DFT results

CsCl-type LiTl(110) grown on cubic InP(110) was studied in r2SCAN+rVV10, where its shortest distance across equals 2.52 Å and its interface dipole equals -0.98 eV. Within r2SCAN+rVV10, tetragonal MgF2(110) grown on tetragonal ZrO2(100) is found to have a work of separation of 0.80 J/m², a shortest distance across of 2.03 Å and an interface dipole of 1.77 eV.